Calculated properties

At the transition-state theory on RPBE//r2SCAN+rVV10 level, the etch step (*Ge)(*Si)SiCl2 → the surface without it + SiCl2(g) (SiCl2 leaving; once the site has reacted with 1 HCl) on Si0.5Ge0.5(100)(2×1) with one Cl per dimer atom (1.22 nm² slab cell) (remark: r2SCAN+rVV10 missed its lab check on barriers; a lower path may exist; includes the strain of a crowded layer; one random arrangement of the alloy; the products lie above the transition state; the saddle may be that of another motion) shows a log10 of the first-order rate constant k (s⁻¹) for crossing the barrier at 25 °C of -10.8, a log10 of the first-order rate constant k (s⁻¹) for crossing the barrier at 250 °C of -0.2 and a log10 of the first-order rate constant k (s⁻¹) for crossing the barrier at 600 °C of 5.4. At the transition-state theory on r2SCAN+rVV10 level, the reaction H* + H* → H2(g) (recombinative desorption) at neighbouring atoms of two dimers in one row (Si-H and Si-H) on H-covered Si0.75Ge0.25(001)-2×1, strained to the lattice of Si (−1.0%) (2.36 nm² cell) (remark: this method missed its lab check on barriers; one random arrangement of the alloy) shows a base-10 logarithm of the barrier-crossing rate constant in s⁻¹ at 400 °C of -3.1, a base-10 logarithm of the barrier-crossing rate constant in s⁻¹ at 600 °C of 0.9, a base-10 logarithm of the barrier-crossing rate constant in s⁻¹ at 800 °C of 3.4 and a base-10 logarithm of the barrier-crossing rate constant in s⁻¹ at 1000 °C of 5.1. According to transition-state theory on RPBE//r2SCAN+rVV10, the reaction H* + H* → H2(g) (recombinative desorption) at neighbouring atoms of two dimers in one row (Si-H and Si-H) on H-covered Si(001)-2×1, strained by −1.5% in its plane (2.29 nm² cell) (remark: r2SCAN+rVV10 missed its lab check on barriers) has a base-10 logarithm of the barrier-crossing rate constant in s⁻¹ at 400 °C of -1.5, a base-10 logarithm of the barrier-crossing rate constant in s⁻¹ at 600 °C of 2.1, a base-10 logarithm of the barrier-crossing rate constant in s⁻¹ at 800 °C of 4.4 and a base-10 logarithm of the barrier-crossing rate constant in s⁻¹ at 1000 °C of 6.0. At the transition-state theory on r2SCAN+rVV10 level, the reaction As (second layer) + Si (top layer) → As (top layer) + Si (second layer) (direct exchange between the top two layers; the two bonded atoms swap places directly, with no adatom or vacancy to help) on 2×1 reconstruction of the clean Si(001) surface (in-plane supercell area 2.36 nm²) (remark: not checked against measurements; a bare dimer is flat rather than buckled in some state) shows a base-10 logarithm of the barrier-crossing rate constant in s⁻¹ at 400 °C of 5.3, a base-10 logarithm of the barrier-crossing rate constant in s⁻¹ at 600 °C of 7.1, a base-10 logarithm of the barrier-crossing rate constant in s⁻¹ at 800 °C of 8.3 and a base-10 logarithm of the barrier-crossing rate constant in s⁻¹ at 1000 °C of 9.1. At the transition-state theory on HSE06-D3(BJ)//r2SCAN+rVV10 level, the reaction O-H* + Hf(NMe2)4 → O-Hf(NMe2)3* + HNMe2 (first ligand exchange) on amorphous HfO2 surface bearing 6.7 OH groups per nm² (in-plane supercell area 1.19 nm²) (remark: r2SCAN+rVV10 missed its lab check on barriers; a barrierless path may exist; a lower path may exist; one patch of a glass that a learned potential made) shows a log10 of the surface reaction rate constant in s⁻¹, starting from the adsorbed state, at 100 °C of 8.2, a log10 of the surface reaction rate constant in s⁻¹, starting from the adsorbed state, at 200 °C of 9.1, a log10 of the surface reaction rate constant in s⁻¹, starting from the adsorbed state, at 300 °C of 9.6 and a log10 of the surface reaction rate constant in s⁻¹, starting from the adsorbed state, at 400 °C of 10.0. According to transition-state theory on r2SCAN+rVV10, the reaction As (adatom) + Sb (top layer) → As (top layer) + Sb (adatom) (an adatom's exchange into the top layer) on unpassivated clean GaSb(110) surface (in-plane supercell area 1.58 nm²) (remark: not checked against measurements; a lower path may exist) has a base-10 logarithm of the barrier-crossing rate constant in s⁻¹ at 400 °C of 6.9, a base-10 logarithm of the barrier-crossing rate constant in s⁻¹ at 550 °C of 7.9 and a base-10 logarithm of the barrier-crossing rate constant in s⁻¹ at 700 °C of 8.6. At the transition-state theory on r2SCAN+rVV10 level, the reaction BH3(g) → BH2* + H* (dissociative adsorption; BH2 goes to the Sn atom and H to the Ge atom) at the two atoms of one dimer (bare Ge and bare Sn) on otherwise hydrogen-terminated Ge(001) 2x1 surface (in-plane supercell area 2.56 nm²) (remark: this method missed its lab check on barriers) shows a log10 of the surface reaction rate constant in s⁻¹, starting from the adsorbed state, at 300 °C of 11.4, a log10 of the surface reaction rate constant in s⁻¹, starting from the adsorbed state, at 400 °C of 11.6 and a log10 of the surface reaction rate constant in s⁻¹, starting from the adsorbed state, at 500 °C of 11.8. According to transition-state theory on HSE06-D3(BJ)//r2SCAN+rVV10 with a ωB97M-V cluster correction, the reaction SiHCl3(g) → SiHCl2* + Cl* (dissociative adsorption; SiHCl2 goes to the Sn atom and Cl to the Si atom) at the two atoms of one dimer (bare Si and bare Sn) on otherwise hydrogen-terminated Si(001) 2x1 surface (in-plane supercell area 2.36 nm²) (remark: r2SCAN+rVV10 missed its lab check on barriers) has a log10 of the surface reaction rate constant in s⁻¹, starting from the adsorbed state, at 800 °C of 9.0 and a log10 of the surface reaction rate constant in s⁻¹, starting from the adsorbed state, at 1000 °C of 9.5. At the transition-state theory on ωB97M-V//r2SCAN+rVV10 level, the reaction O-SiH2I* + H2O + H2O → O-SiH2(OH)* + HI + H2O (co-reactant's ligand exchange; following O-H* + SiH2I2 → O-SiH2I* + HI; the grafted Si is bonded to one O of the surface) on α-cristobalite SiO2(101) with 4.9 single silanols per nm² (1.63 nm² cell) (remark: r2SCAN+rVV10 missed its lab check on barriers; a higher saddle may lie on the way; the products lie above the transition state) shows a log10 k (s⁻¹) for barrier crossing starting from an intermediate, 100 °C of 6.8, a log10 k (s⁻¹) for barrier crossing starting from an intermediate, 200 °C of 8.4, a log10 k (s⁻¹) for barrier crossing starting from an intermediate, 300 °C of 9.4 and a log10 k (s⁻¹) for barrier crossing starting from an intermediate, 400 °C of 10.1. According to transition-state theory on rev-vdW-DF2//r2SCAN+rVV10, the etch step *TiF2 + *F → TiF3(g) (the Ti is an adatom, and takes F from the terrace) on Ti(0001) with 3.4 F per nm² on its terrace (1.19 nm² cell) (remark: not checked against measurements; a higher saddle may lie on the way; its electronic state is in doubt; r2SCAN+rVV10's magnetism here may be an artefact; the products lie above the transition state; the saddle may be that of another motion) has a log10 of the first-order rate constant k (s⁻¹) for crossing the barrier at 25 °C of 3.6, a log10 of the first-order rate constant k (s⁻¹) for crossing the barrier at 250 °C of 7.8 and a log10 of the first-order rate constant k (s⁻¹) for crossing the barrier at 600 °C of 10.0. At the transition-state theory on r2SCAN+rVV10 level, the reaction O-H* + SiH(NMe2)3 → O-SiH(NMe2)2* + HNMe2 (first ligand exchange) on hydroxylated monoclinic ZrO2(-111), with 4.5 bridging OH per nm² (1.33 nm² cell) (remark: this method missed its lab check on barriers; a more strongly bound state lies off this path) shows a log10 of the surface reaction rate constant in s⁻¹, starting from the adsorbed state, at 100 °C of 4.5, a log10 of the surface reaction rate constant in s⁻¹, starting from the adsorbed state, at 200 °C of 6.2, a log10 of the surface reaction rate constant in s⁻¹, starting from the adsorbed state, at 300 °C of 7.3 and a log10 of the surface reaction rate constant in s⁻¹, starting from the adsorbed state, at 400 °C of 8.0. At the transition-state theory on HSE06-D3(BJ)//r2SCAN+rVV10 level, the reaction SiHCl3(g) → SiHCl2* + Cl* (dissociative adsorption) at the two atoms of one dimer (bare Si and bare Si) on H-passivated Si(001)-2×1, except at the reaction site, with a single P atom in the closest non-bonded top-layer site of the same type (P left uncapped by H, simulation cell 2.36 nm² in area) (remark: r2SCAN+rVV10 missed its lab check on barriers) shows a log10 of the surface reaction rate constant in s⁻¹, starting from the adsorbed state, at 800 °C of 11.2 and a log10 of the surface reaction rate constant in s⁻¹, starting from the adsorbed state, at 1000 °C of 11.3. At the transition-state theory on ωB97M-V//r2SCAN+rVV10 level, the reaction Ge (adatom) + Ga (top layer) → Ge (top layer) + Ga (adatom) (an adatom's exchange into the top layer) on unpassivated clean GaN(11-20) surface (in-plane supercell area 1.14 nm²) (remark: not checked against measurements) shows a base-10 logarithm of the barrier-crossing rate constant in s⁻¹ at 700 °C of 6.3, a base-10 logarithm of the barrier-crossing rate constant in s⁻¹ at 900 °C of 7.5 and a base-10 logarithm of the barrier-crossing rate constant in s⁻¹ at 1100 °C of 8.3. According to transition-state theory on ωB97M-V//r2SCAN+rVV10, the reaction N-HfCl3* + NH3 → N-HfCl2(NH2)* + HCl (co-reactant's ligand exchange; following N-H* + HfCl4 → N-HfCl3* + HCl; the grafted Hf is bonded to one N and three NH2 of the surface) on β-Si3N4(0001) terminated with 6.0 NH2 and 6.0 NH groups per nm² (in-plane supercell area 1.50 nm²) (remark: r2SCAN+rVV10 missed its lab check on barriers; the products lie above the transition state) has a log10 of the surface reaction rate constant in s⁻¹, starting from the adsorbed state, at 300 °C of -0.5 and a log10 of the surface reaction rate constant in s⁻¹, starting from the adsorbed state, at 400 °C of 1.2. According to transition-state theory on rev-vdW-DF2//r2SCAN+rVV10, the reaction H* + H* → H2(g) (recombinative desorption) at the two atoms of one dimer (Si-H and C-H) on Si(001)-(2×1):H (in-plane supercell area 2.36 nm²) (remark: r2SCAN+rVV10 missed its lab check on barriers) has a base-10 logarithm of the barrier-crossing rate constant in s⁻¹ at 400 °C of -7.4, a base-10 logarithm of the barrier-crossing rate constant in s⁻¹ at 600 °C of -2.6, a base-10 logarithm of the barrier-crossing rate constant in s⁻¹ at 800 °C of 0.4 and a base-10 logarithm of the barrier-crossing rate constant in s⁻¹ at 1000 °C of 2.5. According to transition-state theory on r2SCAN+rVV10, the etch step *ZnCl + HCl(g) → *ZnCl-Cl + H (on 1 O) (HCl splitting its H-Cl bond; once the site has reacted with 1 HCl) on bare amorphous InGaZnO4 (at a site with one Zn that starts bonded to O at 1.96, O at 1.97, O at 2.05 and Cl at 2.30 Å, 1.16 nm² cell) (remark: not checked against measurements; a barrierless path may exist; one patch of a glass that a learned potential made; the reference surface relaxed to a lower form) has a log10 k (k in s⁻¹, reaction from the adsorbed state, 25 °C) of 10.5, a log10 k (k in s⁻¹, reaction from the adsorbed state, 250 °C) of 11.4 and a log10 k (k in s⁻¹, reaction from the adsorbed state, 600 °C) of 12.0. At the transition-state theory on RPBE//r2SCAN+rVV10 level, the reaction N (adatom) + Sb (top layer) → N (top layer) + Sb (adatom) (an adatom's exchange into the top layer) on clean Si(001)-(2×1) surface with Sb as the topmost atomic layer (in-plane supercell area 2.36 nm²) (remark: not checked against measurements) shows a log10 k (s⁻¹) for barrier crossing starting from an intermediate, 400 °C of 9.4, a log10 k (s⁻¹) for barrier crossing starting from an intermediate, 600 °C of 10.1, a log10 k (s⁻¹) for barrier crossing starting from an intermediate, 800 °C of 10.6 and a log10 k (s⁻¹) for barrier crossing starting from an intermediate, 1000 °C of 10.9. At the transition-state theory on ωB97M-V//r2SCAN+rVV10 level, the ligand transfer F* + AlCl(CH3)2 → CH3* + AlFCl(CH3), which hands CH3 to a top Al atom (originally bonded to 6 F) on sixfold-coordinated site on the α-AlF3 (01-12) surface (1.92 nm² slab cell) (remark: r2SCAN+rVV10 missed its lab check on barriers; a higher saddle may lie on the way; a lower path may exist; the barrier may be largely the molecule's release from another site; the products lie above the transition state; the saddle may be that of another motion) shows a log10 of the surface reaction rate constant in s⁻¹ at 150 °C, from the adsorbed state of -4.7, a log10 of the surface reaction rate constant in s⁻¹ at 250 °C, from the adsorbed state of -1.4 and a log10 of the surface reaction rate constant in s⁻¹ at 350 °C, from the adsorbed state of 0.8. At the transition-state theory on HSE06-D3(BJ)//r2SCAN+rVV10 level, the reaction O-H* + Hf(NMe2)4 → O-Hf(NMe2)3* + HNMe2 (first ligand exchange) on hydroxylated wurtzite ZnO(0001) surface with a bridging OH density of 5.6 nm⁻² (in-plane supercell area 1.08 nm²) (remark: r2SCAN+rVV10 missed its lab check on barriers; the polar slab has an unscreened field) shows a log10 of the surface reaction rate constant in s⁻¹, starting from the adsorbed state, at 100 °C of 11.1, a log10 of the surface reaction rate constant in s⁻¹, starting from the adsorbed state, at 200 °C of 11.4, a log10 of the surface reaction rate constant in s⁻¹, starting from the adsorbed state, at 300 °C of 11.6 and a log10 of the surface reaction rate constant in s⁻¹, starting from the adsorbed state, at 400 °C of 11.8. At the transition-state theory on rev-vdW-DF2//r2SCAN+rVV10 level, the reaction SiH2* → Si* + H2(g) (elimination from an adsorbed fragment; the group's H leaves with one of its own H atoms) bridging neighbouring atoms of two dimers in one row (Ge and Ge) on otherwise unpassivated Ge(001)-(2×1) (in-plane supercell area 2.56 nm²) (remark: not checked against measurements) shows a base-10 logarithm of the barrier-crossing rate constant in s⁻¹ at 300 °C of -1.5, a base-10 logarithm of the barrier-crossing rate constant in s⁻¹ at 400 °C of 0.8 and a base-10 logarithm of the barrier-crossing rate constant in s⁻¹ at 500 °C of 2.5. At the transition-state theory on HSE06-D3(BJ)//r2SCAN+rVV10 level, the reaction NH3(g) → NH2* + H* (dissociative adsorption; NH2 goes to the Ga adatom and H to the N rest atom) at an adatom and the nearest rest atom (bare Ga and bare N) on clean GaN(000-1)-(2×2) surface with Ga adatoms (in-plane supercell area 1.05 nm²) (remark: r2SCAN+rVV10 missed its lab check on barriers) shows a log10 of the surface reaction rate constant in s⁻¹, starting from the adsorbed state, at 700 °C of 11.6, a log10 of the surface reaction rate constant in s⁻¹, starting from the adsorbed state, at 900 °C of 11.7 and a log10 of the surface reaction rate constant in s⁻¹, starting from the adsorbed state, at 1100 °C of 11.8. At the transition-state theory on rev-vdW-DF2//r2SCAN+rVV10 level, the reaction MoO2Cl* → MoO2* + Cl* (further dissociation; following MoO2Cl2 → MoO2Cl* + Cl*; the grafted Mo is bonded to one N and one Ti of the surface) on bare TiN(100) (1.16 nm² cell) (remark: not checked against measurements; other bonds change too) shows a base-10 logarithm of the barrier-crossing rate constant in s⁻¹ at 100 °C of -2.3, a base-10 logarithm of the barrier-crossing rate constant in s⁻¹ at 200 °C of 0.9, a base-10 logarithm of the barrier-crossing rate constant in s⁻¹ at 300 °C of 3.0 and a base-10 logarithm of the barrier-crossing rate constant in s⁻¹ at 400 °C of 4.5. At the transition-state theory on rev-vdW-DF2//r2SCAN+rVV10 level, the reaction SiHCl3(g) → SiHCl2* + Cl* (dissociative adsorption) at the two atoms of one dimer (bare Si and bare Si) on H-passivated Si(001)-2×1, except at the reaction site, with a single Ga atom in the closest non-bonded top-layer site of the same type (Ga left uncapped by H, simulation cell 2.36 nm² in area) (remark: r2SCAN+rVV10 missed its lab check on barriers) shows a log10 of the surface reaction rate constant in s⁻¹, starting from the adsorbed state, at 800 °C of 10.9 and a log10 of the surface reaction rate constant in s⁻¹, starting from the adsorbed state, at 1000 °C of 11.0. At the transition-state theory on ωB97M-V//r2SCAN+rVV10 level, the reaction GaH(g) + H* → GaH2* (insertion in a surface bond) at a surface Al atom on H-covered AlN(0001) surface (θ(H) = 3/4, in-plane cell area 1.00 nm²) (remark: not checked against measurements) shows a log10 of the surface reaction rate constant in s⁻¹, starting from the adsorbed state, at 1100 °C of 8.1, a log10 of the surface reaction rate constant in s⁻¹, starting from the adsorbed state, at 1350 °C of 8.9 and a log10 of the surface reaction rate constant in s⁻¹, starting from the adsorbed state, at 1600 °C of 9.5. According to transition-state theory on r2SCAN+rVV10, the reaction Mg(C5H5)2(g) + H* → MgC5H5* + C5H6(g) (exchange with a surface group; the molecule's C atom bonds to the surface group's H atom, and the rest of the molecule stays on the surface) at a surface In atom on H-covered InN(0001) surface (θ(H) = 3/4, in-plane cell area 1.30 nm²) (remark: not checked against measurements) has a log10 k (s⁻¹) for barrier crossing starting from an intermediate, 400 °C of 4.2, a log10 k (s⁻¹) for barrier crossing starting from an intermediate, 550 °C of 5.9 and a log10 k (s⁻¹) for barrier crossing starting from an intermediate, 700 °C of 7.1. According to transition-state theory on r2SCAN+rVV10, the reaction Ta(NMe2)5 → Ta(NMe2)4* + NMe2* (dissociative adsorption) on clean Ru(0001) (in-plane supercell area 1.01 nm²) (remark: this method missed its lab check on barriers; crowded by its periodic images) has a log10 of the surface reaction rate constant in s⁻¹, starting from the adsorbed state, at 100 °C of 7.6, a log10 of the surface reaction rate constant in s⁻¹, starting from the adsorbed state, at 200 °C of 8.7, a log10 of the surface reaction rate constant in s⁻¹, starting from the adsorbed state, at 300 °C of 9.5 and a log10 of the surface reaction rate constant in s⁻¹, starting from the adsorbed state, at 400 °C of 10.1. According to transition-state theory on rev-vdW-DF2//r2SCAN+rVV10, the reaction Ti(NMe2)4 → Ti(NMe2)3* + NMe2* (dissociative adsorption) on bare W(110) (1.13 nm² cell) (remark: r2SCAN+rVV10 missed its lab check on barriers) has a log10 of the surface reaction rate constant in s⁻¹, starting from the adsorbed state, at 100 °C of 5.9, a log10 of the surface reaction rate constant in s⁻¹, starting from the adsorbed state, at 200 °C of 7.5, a log10 of the surface reaction rate constant in s⁻¹, starting from the adsorbed state, at 300 °C of 8.5 and a log10 of the surface reaction rate constant in s⁻¹, starting from the adsorbed state, at 400 °C of 9.3. At the transition-state theory on HSE06-D3(BJ)//r2SCAN+rVV10 level, the reaction As (adatom) + Si (top layer) → As (top layer) + Si (adatom) (an adatom's exchange into the top layer) on bare Si0.75Ge0.25(001)-2×1 surface, epitaxially strained to silicon (−1.0%) (in-plane supercell area 2.36 nm²) (remark: not checked against measurements; a bare dimer is flat rather than buckled in some state; one random arrangement of the alloy) shows a base-10 logarithm of the barrier-crossing rate constant in s⁻¹ at 400 °C of 1.3, a base-10 logarithm of the barrier-crossing rate constant in s⁻¹ at 600 °C of 4.0, a base-10 logarithm of the barrier-crossing rate constant in s⁻¹ at 800 °C of 5.8 and a base-10 logarithm of the barrier-crossing rate constant in s⁻¹ at 1000 °C of 6.9. According to transition-state theory on RPBE//r2SCAN+rVV10, the reaction O-H* + O-GaMe2* → (O)2GaMe* + CH4 (later ligand exchange; following O-H* + GaMe3 → O-GaMe2* + CH4; the grafted Ga is bonded to one O and one OH of the surface) on hydroxylated rutile SnO2(110), with 4.7 terminal OH and 4.7 bridging OH per nm² (1.29 nm² cell) (remark: r2SCAN+rVV10 missed its lab check on barriers; other bonds change too; sensitive to the slab's thickness) has a base-10 logarithm of the barrier-crossing rate constant in s⁻¹ at 100 °C of -2.8, a base-10 logarithm of the barrier-crossing rate constant in s⁻¹ at 200 °C of 0.3, a base-10 logarithm of the barrier-crossing rate constant in s⁻¹ at 300 °C of 2.4 and a base-10 logarithm of the barrier-crossing rate constant in s⁻¹ at 400 °C of 3.9. According to transition-state theory on HSE06-D3(BJ)//r2SCAN+rVV10, the reaction Be (adatom) + In (top layer) → Be (top layer) + In (adatom) (an adatom's exchange into the top layer) on unpassivated clean InP(110) surface (in-plane supercell area 1.47 nm²) (remark: not checked against measurements) has a base-10 logarithm of the barrier-crossing rate constant in s⁻¹ at 400 °C of 9.7, a base-10 logarithm of the barrier-crossing rate constant in s⁻¹ at 550 °C of 10.2 and a base-10 logarithm of the barrier-crossing rate constant in s⁻¹ at 700 °C of 10.6. According to transition-state theory on rev-vdW-DF2//r2SCAN+rVV10, the etch step *CuBr + *Br → CuBr2(g) (the Cu is an adatom, and takes Br from the terrace) on Cu(111) with a terrace Br coverage of 1.1 nm⁻² (0.88 nm² slab cell) (remark: not checked against measurements; a higher saddle may lie on the way; the products lie above the transition state) has a log10 of the first-order rate constant k (s⁻¹) for crossing the barrier at 25 °C of 10.8, a log10 of the first-order rate constant k (s⁻¹) for crossing the barrier at 250 °C of 11.5 and a log10 of the first-order rate constant k (s⁻¹) for crossing the barrier at 600 °C of 11.9. According to transition-state theory on r2SCAN+rVV10, the etch step NF3(g) → F (on 3 W) + NF2 (on 1 W) (NF3 breaking its N-F bond) on bare WC(0001), ending in W (0.88 nm² cell) (remark: not checked against measurements) has a log10 of the surface reaction rate constant in s⁻¹ at 25 °C, from the adsorbed state of 11.2 and a log10 of the surface reaction rate constant in s⁻¹ at 250 °C, from the adsorbed state of 12.0.